N on O's site near the interface of amorphous SiO2 on amorphous InGaZnO4, 3.0 Å into the amorphous InGaZnO4 from interface 1, at a site bonded to 1 Ga + 1 In + 2 Zn / HSE06 (remark: one site in one model; a metastable level; the glass itself may hold the carrier; includes a wider rearrangement of the stack; not converged with the cell's size; its depth differs with its charge; this method missed its lab check) / (+1/0) charge transition level above the VBM of amorphous InGaZnO4 2.53 eV / E_CBM(a-InGaZnO4) − ε(+1/0) 0.09 eV / (+1/0) charge transition level above the VBM of amorphous SiO2 2.90 eV / E_CBM(a-SiO2) − ε(+1/0) 4.57 eV
Se-decorated O vacancy near the interface of amorphous Al2O3 on amorphous InGaZnO4, 0.2 Å into the amorphous InGaZnO4 from interface 1 / r2SCAN (remark: one site in one model; a metastable level in HSE06; the glass itself may hold the carrier; includes a wider rearrangement of the stack; the same calculation in HSE06 missed its lab check) / (+1/0) charge transition level above the VBM of amorphous InGaZnO4 1.08 eV